{"compound": "PdCuO2", "space_group": "R-3m", "method": "RPA@r2SCAN", "enthalpy of formation [eV per atom]": -0.43}
{"compound": "CuGaAl", "space_group": "P4/nmm, tetragonal", "method": "DFT (r2SCAN)", "enthalpy of formation [eV per atom]": -0.16}